{"formula": "amorphous SiO2 with 4.1 OH/nm²", "case": "reaction Ru(chd)(CO)3 → Ru(chd)(CO)2* + CO (Ru(chd)(CO)3 = tricarbonyl(1,3-cyclohexadiene)ruthenium) at a full inhibitor layer of butylphosphonic acid (bound by BuPO3H2 + OH* → PC4H10O3* + H2O; 3.4 per nm²), less one molecule per cell,, 1.45 nm² surface unit cell, gas-phase pressure of 10 Pa", "xc": "transition-state theory on r2SCAN+rVV10", "remark": "not checked against measurements; from a constrained structure, not a true saddle; one patch of a glass that a learned potential made; the slab has a lower form; with estimated vibrations", "log10 of the net rate per site in s⁻¹, ignoring competing reactions (150 °C)": -17.5, "log10 of the net rate per site in s⁻¹, ignoring competing reactions (250 °C)": -14.2, "log10 of the net rate per site in s⁻¹, ignoring competing reactions (350 °C)": -12.0}
{"formula": "SiH(NMe2)3 adsorbed on bare Co(0001)", "case": "not dissociated, surface concentration 1.19E14 cm-2", "xc": "rev-vdW-DF2", "remark": "at best metastable, as a reacted form is lower in r2SCAN+rVV10", "shortest bond from adsorbate H to surface Co [Å]": 1.70}
{"formula": "Ru", "sg": "P63/mmc", "case": "diffusion of interstitial H", "xc": "r2SCAN+rVV10 on rescaled r2SCAN geometries", "remark": "the same calculation in r2SCAN missed its lab check on activation energies", "migration barrier for diffusion in three dimensions (without zero-point energy) [eV]": 0.70, "migration barrier for diffusion in three dimensions (with zero-point energy from r2SCAN) [eV]": 0.74}
{"formula": "Hf2Si", "sg": "I4/mcm", "case": "Si self-interstitial", "xc": "RPBE", "remark": "the same calculation in r2SCAN missed its lab check on diffusion in compounds; a lower path may exist", "migration barrier (in the basal plane) [eV]": 1.50, "activation energy of diffusion, formation plus migration (in the basal plane, stoichiometric crystal at 300 °C) [eV]": 5.86, "migration barrier counted from the lowest metastable state on its path (in the basal plane) [eV]": 1.46}